{"formula": "(10-11) twin in WC-type TaN", "xc": "DFT-PBEsol", "remark": "not checked against measurements", "GB energy [J m⁻²]": 1.628}
{"formula": "bare Ru(0001)", "case": "reaction Hf(NEtMe)4 → C12H31HfN4* + H* (by C-H scission; Hf(NEtMe)4 = tetrakis(ethylmethylamido)hafnium) at a full inhibitor layer of acetylacetone (enol) (bound by Hacac → C5H7O2* + ½ H2; 2.5 per nm²), less one molecule per cell,, 1.57 nm² cell, gas at 10 Pa", "xc": "transition-state theory on rev-vdW-DF2//r2SCAN+rVV10", "remark": "not checked against measurements; a product has no bond to the surface, and might desorb; assumes that the H is carried off; with estimated vibrations", "lg(r_net / s⁻¹) per site, competing pathways excluded, T = 150 °C": -1.1, "lg(r_net / s⁻¹) per site, competing pathways excluded, T = 250 °C": -2.3, "lg(r_net / s⁻¹) per site, competing pathways excluded, T = 350 °C": -3.0}
{"formula": "vapor-phase conversion of TiF₄ to Ti(CH₃CH(CH₃)O)F₃ by protonolysis with CH₃CH(CH₃)OH (byproduct HF)", "xc": "transition-state theory with Eckart tunneling on PBE0-D3(BJ)//ωB97X-D3(BJ)", "remark": "the same calculation in ωB97M-V missed its lab check on rates", "log10 of the bimolecular rate constant in cm³/(molecule·s) at 100 °C (high-pressure limit)": -16.4, "log10 of the bimolecular rate constant in cm³/(molecule·s) at 200 °C (high-pressure limit)": -16.1, "log10 of the bimolecular rate constant in cm³/(molecule·s) at 300 °C (high-pressure limit)": -15.9, "log10 of the bimolecular rate constant in cm³/(molecule·s) at 400 °C (high-pressure limit)": -15.7}
{"formula": "m-Hf₀.₅Zr₀.₅O₂ (001) slab in vacuum (P21/c, 6 cation layers)", "case": "alternating Hf and Zr planes, 4 H₂O adsorbed per 27 Å² cell on each surface", "xc": "r2SCAN+rVV10", "remark": "not checked against measurements", "formation energy relative to monoclinic P21/c bulk and gas-phase H₂O at 0 K [meV per cation]": -280.8, "energy of the parent bulk crystal relative to the bulk monoclinic (P21/c) phase [meV per cation]": 0.4}
{"formula": "V_O filled by two H in amorphous In-Ga-Zn-O, In:Ga:Zn = 1:1:4", "case": "n = 6 electron-trap sites, EF = E_CBM", "xc": "DD-PBE0", "remark": "a learned potential made the glass; not checked against measurements", "proportion of sites with a stable charge of 0 [%]": 50, "proportion of sites with a stable charge of +2 [%]": 50}
{"formula": "(allyl)(cyclopentadienyl)palladium adsorbed on hydroxylated α-Al2O3(0001), with 15.3 bridging OH per nm²", "case": "adsorbed without dissociation, 0.73/nm²", "xc": "r2SCAN+rVV10", "Bader charge on the adsorbate (net, positive for electron loss) [e]": 0.01, "VL shift upon adsorption [eV]": 0.05}
{"formula": "amorphous oxide of In and Ga in the atomic ratio 2:1", "case": "In atom (bonded to 5 O at 2.06 to 2.45 Å), defect-free quenched configuration #1", "xc": "DFT-r2SCAN", "remark": "such values missed their lab check, which had only other elements; a learned potential made the glass", "¹¹⁵In NQCC (C_Q) [MHz]": 264, "EFG asymmetry parameter η": 0.14}
{"formula": "monoclinic hafnium oxide", "sg": "#14", "case": "Nᵢ", "xc": "G0W0@r2SCAN + r2SCAN relaxation energies", "remark": "a lower state may be missing; the host's gap may be too narrow; not converged with the cell's size; not checked against measurements", "(+2/+3) charge transition level above the VBM [eV]": 0.78, "(+1/+2) charge transition level above the VBM [eV]": 1.79}
{"formula": "SiH2(CH3)2 adsorbed on Co(0001)", "xc": "optB88-vdW//rev-vdW-DF2", "remark": "the same calculation in rev-vdW-DF2 missed its lab check; some starts fell apart, so it may be short-lived", "adsorption energy E_ads (negative = bound) [eV]": -0.39, "reaction energy to form it from the gases CH₄, SiH₄ and H₂ [eV]": 0.07}
{"formula": "isolated neutral N–Sr atom pair", "case": "lowest state found, E(AB) − E(A) − E(B)", "xc": "scalar-relativistic r2SCAN", "remark": "not checked against measurements", "E_int at R = 0.15 Å [eV]": 8887.9, "E_int at R = 0.2 Å [eV]": 5170.5, "E_int at R = 0.25 Å [eV]": 3348.8, "E_int at R = 0.3 Å [eV]": 2233.3, "E_int at R = 0.35 Å [eV]": 1528.2, "E_int at R = 0.4 Å [eV]": 1076.7}
{"formula": "gas-phase reaction Cr(CO)5(NMe3) → Cr(CO)4(NMe3) + CO", "xc": "CCSD(T)//PBE0-D3(BJ)", "remark": "the program warned about an electronic state", "BDE_298 [kJ/mol]": 141.7}
{"formula": "disilicon dinitride oxide", "sg": "#36", "case": "Hᵢ-Hᵢ pair, charge +1, spin 1/2, about C1 symmetry, nucleus: Si with 1 O at 1.62 Å and 3 N at 1.72 to 1.73 Å, 2.72 Å from the atom with the most spin", "xc": "DFT-HSE06", "remark": "this charge is never the stable one; the isotropic part lacks core polarization", "eigenvalue of A(²⁹Si) closest to zero [MHz]": -0.57, "median-magnitude eigenvalue of A(²⁹Si) [MHz]": -0.63, "largest-magnitude principal value of the ²⁹Si hyperfine tensor [MHz]": -2.40}
{"formula": "single Cu atom on freestanding 1H-phase TaS₂ monolayer with two S vacancies on opposite faces at nearest sites", "case": "relaxed adsorption geometry", "xc": "rev-vdW-DF2", "atoms-in-molecules (AIM) charge on Cu [e]": -0.19, "Hirshfeld magnetic moment of Cu [μ_B]": 0.06, "total magnetic moment [μ_B]": 1.14, "nearest-neighbor Cu–Ta distance [Å]": 2.64}
{"formula": "GeNbNi", "sg": "#62", "case": "r2SCAN-optimized geometry with lattice parameters b < a < c", "xc": "DFT-r2SCAN", "vF (Fermi-surface average) [×10⁵ m/s]": 2.76}
{"formula": "[In(C₆H₄O₂)₂(H₂O)₂]- (solvent: water)", "case": "octahedral, singlet, ligand bound by 4 phenolic O; ligand, in any protonation state: catecholate", "xc": "B3LYP-D4/C-PCM with 12 explicit outer waters", "mean bond length from In to the ligand's phenolic O [Å]": 2.153, "mean indium–oxygen distance for inner-sphere water ligands [Å]": 2.302, "number of solute–H···OH₂ hydrogen bonds to the outer waters": 4, "number of H-bonds accepted from outer-shell waters": 8}
{"formula": "wurtzite cadmium selenide", "case": "P_Cd", "xc": "r2SCAN+rVV10", "nearest-neighbour P–Se distance, charge state +3 [Å]": 2.25, "P displacement from the ideal lattice site, charge state +3 [Å]": 0.02, "nearest-neighbour P–Se distance, charge state +1 [Å]": 2.32, "P displacement from the ideal lattice site, charge state +1 [Å]": 1.62}